Calculated properties

[r²SCAN+rVV10] bare tetragonal SrTiO3(001), TiO2-ended, after 2.5 O per nm² were each replaced by 2 Br, 1.21 nm² cell (remark: a rebuilt layer, which a real surface needn't reach; from a provisional projection): mean ICOHP of the intact back bonds to O before the modification (surface Sr bonded to 1 Br of the added atoms) = -0.59 eV, mean ICOHP of the intact back bonds to O after the modification (surface Sr bonded to 1 Br of the added atoms) = -0.47 eV